Simulation summary

Crystal & System & Functional & Remark & Average adsorption energy per H atom with respect to ½ H2(g), negative for exothermic adsorption [eV] \\
\hline
atomic H adlayer on the Si-terminated PtSi(011) surface & b shortest, c longest axis, H at 10.1 atoms/nm² & r²SCAN+rVV10 on rescaled rev-vdW-DF2 geometries & the same calculation in rev-vdW-DF2 missed its lab check on pure metals; metastable, as a structure with two adatoms bonded lies lower & -0.40 \\